{"compound": "zirconium tungstate (ZrW2O8)", "space_group": "P-3m1", "method": "HSE06+BSE", "exciton binding energy (lowest direct state) [eV]": 1.156, "E_X (lowest bright state) [eV]": 4.080, "refractive index at λ = 589 nm from the Bethe–Salpeter equation": 2.028}
{"compound": "HfIrCu", "space_group": "Cmcm", "system": "(010) in-plane biaxial strain of -1.5%", "method": "rVV10", "density of electronic states g(E) within roughly 0.2 eV on either side of the Fermi level [states/eV per atom]": 0.528}